{"formula": "Ni2PtSb6", "sg": "P-31m, #162", "xc": "DFT (r2SCAN)", "ω_p [eV]": 3.17, "RMS Fermi velocity [×10⁵ m/s]": 5.79, "bulk resistivity × electron mean free path [×10⁻¹⁶ Ω m²]": 29.8, "minimum unscreened plasma frequency [eV]": 2.45, "ħω_p (max) [eV]": 4.25, "resistivity × MFP along the best axis [×10⁻¹⁶ Ω m²]": 17.9}
{"formula": "LaIrZn", "sg": "Pnma, #62", "xc": "DFT (r2SCAN)", "ω_p [eV]": 3.59, "RMS Fermi velocity [×10⁵ m/s]": 4.75, "bulk resistivity × electron mean free path [×10⁻¹⁶ Ω m²]": 19.5, "minimum unscreened plasma frequency [eV]": 3.10, "ħω_p (max) [eV]": 4.28, "resistivity × MFP along the best axis [×10⁻¹⁶ Ω m²]": 13.3}